Formula; Symmetry; Case; Method; Remark; Result
2×1 reconstruction of the clean Si(001) surface; -; "reaction GeH4(g) → GeH3* + H* (dissociative adsorption; GeH3 goes to the Si atom and H to the As atom) at the two atoms of one dimer (bare Si and bare As), surface cell area 2.36 nm²"; transition-state theory on RPBE//r²SCAN+rVV10; "r2SCAN+rVV10 missed its lab check on barriers; a lower path may exist"; "log10 of the reaction rate per free site in s⁻¹ from the gas at 1 Torr and 400 °C -4.6; log10 of the reaction rate per free site in s⁻¹ from the gas at 1 Torr and 600 °C -2.7; log10 of the reaction rate per free site in s⁻¹ from the gas at 1 Torr and 800 °C -1.4; log10 of the reaction rate per free site in s⁻¹ from the gas at 1 Torr and 1000 °C -0.6"
β-Si3N4(0001) with 6.0 NH2 and 6.0 NH per nm²; -; "band of the antisymmetric deformation of CH3 bonded to N (mixed with the umbrella of CH3 bonded to N; 8 modes per cell) at the reacting site after the step N-H* + SiMe2(NMe2)2 → N-SiMe(NMe2)2* + CH4, 1.5 nm² cell"; PBEsol; "such values missed their lab check in r2SCAN+rVV10; the product may have lower forms"; intensity-weighted band center in the harmonic approximation 1420 cm⁻¹
gas-phase dissociative ionization e⁻ + TiCl3(OiPr) → TiCl3 + OiPr⁺ (rearranged) + 2 e⁻; -; -; PBE0-D3(BJ)//ωB97X-D3(BJ); not checked against measurements; thermodynamic threshold (T = 0 K) 9.67 eV
aqueous [TiCl(H2O)5]²⁺; -; octahedral, doublet; ωB97M-V/SMD//B3LYP-D4 with no outer waters; -; "intrinsic atomic orbital partial charge on titanium 1.38 e; IAO partial charge on coordinated Cl -0.47 e; mean q_IAO per H₂O ligand 0.22 e; most positive H atomic charge (IAO) 0.450 e; Ti atomic spin density 1.01"
tBuNHNH2 adsorbed on hydroxylated α-Al2O3(0001), with 15.3 bridging OH per nm²; -; coverage 0.73 per nm², intact; ωB97M-V//r²SCAN+rVV10; not checked against measurements; binding energy to the surface (negative if bound) -0.90 eV
bare, siloxane-bridged (0001) surface of α-quartz SiO₂; -; reaction MeOH → OMe* + H* (dissociative adsorption), 1.44 nm² surface cell; r²SCAN+rVV10; one edge is a state of the slab's back; "highest occupied orbital energy E_HOMO of the unreacted slab (vacuum level at zero) -8.78 eV; lowest unoccupied orbital energy of the unreacted slab on the vacuum scale -2.26 eV"
clean C54-TiSi₂(001); -; "surface Ti atom (bonded to 8 Si, and to Cl of the adsorbate; level with the adsorbate-free surface's top heavy atom; one of 3 alike) beside reacted SiHCl3 (split into Cl2HSi (on Si and Ti) and Cl (on Ti)), adsorbate coverage of 0.64 per nm²"; r²SCAN ΔSCF on r²SCAN+rVV10 geometries; "its lab check passed, but had no case like this; the thin slab distorts; the surface is metastable, as it has a lower form; its calibration, in a metal, may not carry over; other products may be lower"; Fermi-referenced Ti 2p3/2 XPS binding energy calibrated to a single measured peak 453.93 eV
bimolecular gas-phase exchange WCl₅ + SiH(CH₃)₃ → WHCl₄ + SiCl(CH₃)₃; -; -; r²SCAN-D4//ωB97X-D3(BJ); "not checked against measurements; strong spin-orbit coupling is left out"; enthalpy of reaction at 298 K -22.9 kJ/mol
clean Mo(110); -; reaction SiMe3(NMe2) → SiC4H12N* + CH3* (SiMe3(NMe2) = (dimethylamino)trimethylsilane), 1.12 nm² surface unit cell, gas-phase pressure of 10 Pa; transition-state theory on optB88-vdW//r²SCAN+rVV10; "r2SCAN+rVV10 missed its lab check on sticking probabilities; with estimated vibrations"; log k (base 10, k in s⁻¹) for the surface reaction from the adsorbed state at 250 °C 5.4
vapor-phase elimination of atomic Cl from SnCl₃(NC₄H₈) to give SnCl₂(NC₄H₈); -; ligand: pyrrolidino; ωB97M-V//ωB97X-D3(BJ); not checked against measurements; ΔE_diss(0 K) 3.17 eV
4H-SiC; -; complex of a H interstitial and a Cl substitutional on C (Hᵢ–Cl_C), 4H polytype, charge -1, C1 but nearly Cs symmetry, atom: the defect's H, with 4 Si as neighbours; r²SCAN; -; "highest local vibrational mode (LVM) frequency with only this atom allowed to move 2162 cm⁻¹; second-highest vibrational wavenumber from the single-atom partial Hessian (all other atoms frozen) 1393 cm⁻¹; single-atom vibrational frequency in the softest direction with all other atoms frozen 1382 cm⁻¹"
the gas-phase dissociation AlMeEt⁻ → AlMe + C2H5⁻; -; -; ωB97M-V//ωB97X-D3(BJ); not checked against measurements; ΔE_diss(0 K) 2.74 eV
Br atom elimination from GeBr₄ upon gas-phase electron capture to leave the GeBr₃⁻ anion; -; -; ωB97M-V//ωB97X-D3(BJ); not checked against measurements; thermodynamic threshold (T = 0 K) -0.89 eV
baddeleyite (ZrO₂); -; complex of interstitial O and interstitial O (Oᵢ–Oᵢ), charge +2, C1 symmetry, local vibrational mode: the 2nd highest of 2; r²SCAN; "its lab check passed, but had no case like this; may lie within the host's longitudinal optical band"; "harmonic wavenumber ν̃ 842 cm⁻¹; vibrational frequency in the harmonic approximation with both oxygen atoms of the defect as oxygen-18 rather than oxygen-16 819 cm⁻¹; harmonic LVM frequency (¹⁸O instead of ¹⁶O on one atom 1.45 Å away from the defect oxygen) 826 cm⁻¹"
addition MoO₂Cl₂(g) + SiH₄(g) → MoO(SiH₃)(OH)Cl₂(g); -; -; ωB97M-V//ωB97X-D3(BJ); -; "Eckart tunnelling correction κ for the highest-energy TS at 100 °C 7; Eckart tunnelling correction κ for the highest-energy TS at 200 °C 2.8; Eckart tunnelling correction κ for the highest-energy TS at 300 °C 1.9; Eckart tunnelling correction κ for the highest-energy TS at 400 °C 1.6"
(Bi, Ta) co-doped rutile TiO₂ with 1 Bi and 1 Ta on Ti sites in 8 formula units; -; lowest-energy arrangement identified, zero stress, space group Cm (No. 8), axes of the ideal rutile cell with a ≤ b; PBEsol; "the same calculation in r2SCAN+rVV10 missed its lab check; the cell is polar, so this may be a frozen ferroelectric's response; undoped rutile TiO2 comes out much too soft"; "ω_soft (E ∥ a) 196 cm⁻¹; soft phonon frequency for polarization along b 196 cm⁻¹; soft-mode frequency along the c axis 89 cm⁻¹; soft-mode dielectric strength normalised to the sum over all polar phonons (E ∥ a) 0.44; soft-mode dielectric strength normalised to the sum over all polar phonons (E ∥ b) 0.44; soft-mode dielectric strength normalised to the sum over all polar phonons (E ∥ c) 0.25"
anatase phase of TiO₂; -; (001) film strained 50% of the way to the lattice of SrRuO3, space group I41/amd, the ideal anatase cell's axes a ≤ b, single domain at 0 K and fixed strain; LDA; the same calculation in r2SCAN+rVV10 missed its lab check; "secant permittivity along the film normal between ±1 MV/cm 26.7; through-thickness polarization induced by a 1 MV/cm field 2.27 μC cm⁻²; volumetric energy storage density (ESD) at 1 MV/cm applied across the film thickness 1.13 J/cm³"
cubic ZrN; Fm3̄m; Cᵢ diffusion, in its equilibrium configuration C kicks out a host N atom and occupies its site; RPBE on rescaled r²SCAN geometries; not checked against measurements; "classical energy barrier to three-dimensional migration (no ZPE) 2.07 eV; migration energy E_m for three-dimensional diffusion including r2SCAN ZPE 2.05 eV"
fragmentation of FeCl into iron and chlorine atoms in the vapor phase; -; -; ωB97M-V//ωB97X-D3(BJ); "not checked against measurements; a ground state's spin is unsure"; ΔE_diss(0 K) 3.34 eV
W(OH)₃ + OH dissociation channel of the isolated W(OH)₄ molecule; -; -; ωB97M-V//ωB97X-D3(BJ); "not checked against measurements; a ground state's spin is unsure"; ΔE_diss(0 K) 4.45 eV
Ta₄₈Al₁₂C₄₀ in amorphous form; -; rapidly cooled from the melt, vibrations excluded; LDA + Kubo-Greenwood on PBEsol geometries; "the same calculation in r2SCAN missed its lab check on glasses; some light atoms bonded to each other; one sample is partly crystalline; a learned potential made the glass"; residual resistivity 202 micro-ohm cm
gas-phase reaction Fe(dmamp)2 → Fe(dmamp) + dmamp; -; dmamp: 1-dimethylamino-2-methyl-2-propoxo; PBE0-D3(BJ); a ground state's spin is unsure; "initial-state Fe-O bond length for the ligand that is lost 1.871 angstrom; initial-state Fe-N bond length for the ligand that is lost 2.221 angstrom; sum of Wiberg-Mayer bond orders to the leaving ligand 0.68; QTAIM charge of the leaving ligand in the reactant -0.66 e; D_e to unrelaxed fragments 484 kJ/mol"
one added water molecule (whole or as two hydroxyls) in amorphous In-Zn oxide (In:Zn = 1:1); -; Fermi level at the conduction band minimum, against water vapour; HSE06 (relaxed in HSE06); "a learned potential made the glass; not checked against measurements, and a related check on crystals missed; without dispersion"; "standard deviation over sites beside voids of the formation energy (charge 0, as two hydroxyls) 0.33 eV; standard deviation over sites beside voids of the formation energy (charge 0, as a whole molecule) 0.32 eV"
gas-phase electron-impact dissociative ionization Cu(N₂) + e⁻ → Cu⁺ + N₂ + 2e⁻; -; -; PBE0-D3(BJ)//ωB97X-D3(BJ); not checked against measurements; thermodynamic threshold (T = 0 K) 8.01 eV